Simulation summary

Al₂GaAs₃ [C222, No. 21]; PBEsol (remark: doubtful); static dielectric constant 12.8
ScGaY2N4 [Cmmm]; r²SCANh; calculated minimum direct energy gap 1.698 eV